Bi₂CoTcO₆(111) surface (C2/c, monoclinic), on: cation
functional: r2SCAN+U
remark: with the H2O split
E_ads(H₂O) on a metal or metalloid ion: -0.97 eV

columbite-(Fe) (iron(II) niobate), (010) surface plane
functional: r2SCAN
E_ads(H₂O) on a metal or metalloid ion: -1.38 eV
E_ads(NH₃) on a metal or metalloid ion: -1.45 eV
H₂O adsorption energy minus NH₃ adsorption energy on a metal/metalloid cation: 0.07 eV

Ca₆SiO₈(100) surface (Fm3̄m, cubic)
functional: r2SCAN
remark: with the H2O split
E_ads(H₂O) on a metal or metalloid ion: -1.05 eV

LiNiNbO₄(100) surface (P4₃22, tetragonal), on: cation
functional: r2SCAN+U
remark: with the H2O split
E_ads(H₂O) on a metal or metalloid ion: -1.23 eV
CO adsorption energy minus H₂O adsorption energy on a metal/metalloid cation: 0.68 eV

double perovskite Ba₂NiMoO₆(111) surface
functional: r2SCAN
remark: with the H2O split
E_ads(H₂O) on a metal or metalloid ion: -1.17 eV
CO adsorption energy minus H₂O adsorption energy on a metal/metalloid cation: 0.28 eV

In₂Ti₂O₇(110) surface (C2/m, monoclinic)
functional: r2SCAN
E_ads(H₂O) on a metal or metalloid ion: -1.06 eV
E_ads(CO) on a metal or metalloid ion: -0.38 eV
CO adsorption energy minus H₂O adsorption energy on a metal/metalloid cation: 0.68 eV

CoMnAs2O6 (C2/c), (110) surface
functional: r2SCAN+U
E_ads(H₂O) on a metal or metalloid ion: -1.80 eV
E_ads(CO) on a metal or metalloid ion: -0.55 eV
CO adsorption energy minus H₂O adsorption energy on a metal/metalloid cation: 1.25 eV

Sr2NdTaO6 (P21/c), (10-1) surface
functional: r2SCAN
remark: with the H2O split
E_ads(H₂O) on a metal or metalloid ion: -2.11 eV
CO adsorption energy minus H₂O adsorption energy on a metal/metalloid cation: 1.73 eV

spinel zinc gallate(100) surface
functional: r2SCAN
E_ads(H₂O) on a metal or metalloid ion: -1.41 eV
E_ads(NH₃) on a metal or metalloid ion: -1.48 eV
H₂O adsorption energy minus NH₃ adsorption energy on a metal/metalloid cation: 0.07 eV

PdCrTiO₆(110) surface (P4₂nm, tetragonal)
functional: r2SCAN+U
remark: with the H2O split
E_ads(H₂O) on a metal or metalloid ion: -1.37 eV
CO adsorption energy minus H₂O adsorption energy on a metal/metalloid cation: 0.85 eV

Mn₂O(PO₄) (C2/c, monoclinic), (001) surface plane
functional: r2SCAN+U
E_ads(H₂O) on a metal or metalloid ion: -1.19 eV
E_ads(CO) on a metal or metalloid ion: -0.59 eV
CO adsorption energy minus H₂O adsorption energy on a metal/metalloid cation: 0.60 eV

ZnMn2O4 (I41/amd), (001) surface
functional: r2SCAN+U
E_ads(H₂O) on a metal or metalloid ion: -1.19 eV
E_ads(CO) on a metal or metalloid ion: -0.51 eV
CO adsorption energy minus H₂O adsorption energy on a metal/metalloid cation: 0.68 eV